First-principles data

According to LDA, the (010) surface of orthorhombic WVO4 (Cmmm) (10.1 Å film) has an average nearest-neighbor distance ⟨d_NN⟩ of 1.892 Å, a separation of the film's two opposite outermost atomic planes of 9.644 Å and a shortest interatomic distance d_min of 1.765 Å.